DFT results

Within r2SCAN+rVV10, orthorhombic TlMgCl₃ (thallium magnesium chloride) (#62) is found to have a calculated band gap of 4.67 eV. Within DFT (PBEsol), monoclinic BaMoF₅ (barium molybdenum fluoride) (#15) is found to have a calculated band gap of 1.34 eV. Within HSE06 hybrid DFT, monoclinic Be₂BPN₄ (#7) is found to have a calculated band gap of 6.56 eV. BaSc2O4 (Cmcm) was studied in HSE06 hybrid DFT, where its calculated band gap equals 4.16 eV. rhombohedral KLi₂AlF₆ (potassium lithium aluminum fluoride) (#148) was studied in HSE06 hybrid DFT, where its calculated band gap equals 9.35 eV. monoclinic La₂AsO₂ (#12) was studied in HSE06 hybrid DFT, where its calculated band gap equals 0.38 eV. tetragonal CsScF₄ (cesium scandium fluoride) (#127) was studied in HSE06 hybrid DFT, where its calculated band gap equals 8.69 eV. Within HSE06 hybrid DFT, RbAgS (Pnma) is found to have a calculated band gap of 3.21 eV. Within HSE06 hybrid DFT, monoclinic Li₆NIBr₂ (#12) is found to have a calculated band gap of 3.55 eV. HgO (I41md) was studied in HSE06 hybrid DFT, where its calculated band gap equals 0.00 eV. In the lab, HgO (Pnma) shows a band gap of 2.2 eV. Within PBE0, ThGeO4 (I41/a) is found to have a calculated band gap of 6.88 eV. rhombohedral KF₃ (potassium fluoride) (#166) was studied in DD-r2SCANH, where its calculated band gap equals 7.51 eV. cubic Ca₃AsBr₃ (#221) was studied in DFT (PBE), where its calculated band gap equals 1.67 eV. Within r2SCAN meta-GGA, LuNbO4 (P2/c) is found to have a calculated band gap of 3.84 eV. Within HSE06 hybrid DFT, orthorhombic KNaSe (potassium sodium selenide) (#62) is found to have a calculated band gap of 3.03 eV. Within r2SCAN+rVV10, orthorhombic BaYAgSe₃ (barium yttrium silver selenide) (#63) is found to have a calculated band gap of 1.61 eV.